| crystal | system | method | maximum Cl-Hf-N angle [deg] |
|---|---|---|---|
| gaseous HfCl3(NHMe)⁻ | doublet, anion of: trichloro(methylamido)hafnium | ωB97X-D3(BJ) | 146 |